DFT results

Compound, Space group, Functional, Formation energy [eV/atom]
CsHg₂GaTe₄, I222, r2SCAN, -0.53